Compound	Space group	Case	Method	Remark	Result
tetragonal CdHg$_2$MgS$_4$	No. 121	-	r2SCAN+rVV10	-	hydrogenic donor binding energy 12.3 meV; effective Bohr radius of a hydrogenic donor 44.5 angstrom; static dielectric constant for point-charge screening 13.2
tetragonal SnZrSi	No. 129	-	r2SCAN meta-GGA	-	density 6.41 g cm⁻³; cohesive energy per atom 4.95 eV per atom; density of states at the Fermi energy 0.536 per eV per atom
hexagonal AgY$_2$PO$_2$	No. 194	-	r2SCAN meta-GGA	-	density 5.76 g cm⁻³; energy relative to competing phases 200 meV per atom; cohesive energy per atom 5.73 eV per atom; density of states at the Fermi energy 0.02 per eV per atom
monoclinic Na$_2$Se$_2$O$_5$	No. 11	-	r2SCAN meta-GGA	-	STH binding energy 0.60 eV; self-trapped hole level depth 1.64 eV
Ti8TaW11N20	P4mm	neutral N vacancy, N-rich	r2SCAN meta-GGA	-	defect formation enthalpy ΔH$_f$ 2.51 eV
Al4W5ReN12	Amm2	-	r2SCAN meta-GGA	-	shear modulus μ 206 GPa; modulus of elasticity in tension 502 GPa
tetragonal MnLa$_2$O$_4$	No. 138	-	r2SCAN+U	-	magnetic moment per atom 0.00 μ_B/atom
rhombohedral Hf$_6$YN$_9$	No. 148	-	r2SCANh	-	magnetic moment per atom 0.00 μ_B/atom
BaWS4	I41/acd	-	HSE06 hybrid DFT	-	theoretical E$_g$ 2.78 eV
Sr2BiScO6	P21/c	-	r2SCAN meta-GGA	without LO-TO splitting	highest Γ-point phonon frequency 695 cm⁻¹
triclinic YLuCs$_2$Si$_2$S$_8$	No. 1	-	r2SCAN meta-GGA	-	magnetic moment per atom 0.00 μ_B/atom
orthorhombic RuCoP$_2$	No. 26	(110) face, spin-restricted	r2SCAN meta-GGA	-	E$_{surf}$ 1.27 J/m²
orthorhombic Zn(OH)F (zinc hydroxide fluoride)	No. 36	-	HSE06 hybrid DFT	-	theoretical minimum direct band gap 4.81 eV
orthorhombic WTeS	No. 58	-	r2SCAN+rVV10	-	volume 21.8 Å3/atom
trigonal ThYO$_3$I	No. 164	-	HSE06 hybrid DFT	-	theoretical E$_g$ 3.65 eV
Sn3GeO8	Cmmm	(111) surface	r2SCAN meta-GGA	-	E$_{surf}$ 1.54 J/m²